Calculations on interstitially incorporated H close to where the HfO2/SiO2 stack meets a strained Si0.75Ge0.25(001) layer pseudomorphic to Si (0.3 Å into the amorphous SiO2 from interface 4, the lower (001) face of Si0.75Ge0.25 against SiO2, bonded to 1 O at charge +1, bonded to 1 Si at charge -1) with HSE06 (remark: one site in one model; one charge is only metastable; its rebonding leaves an atom further out short of a bond; its depth differs with its charge; this method missed its lab check; includes rebonding) yield a vertical level above valence band of Si0.75Ge0.25 (charge 0 to +1) of 0.01 eV, a relaxation energy after the vertical transition (charge 0 to +1) of 0.99 eV and a mass-weighted displacement ΔQ between the charge states (+1/0) of 8.4 amu^½ Å.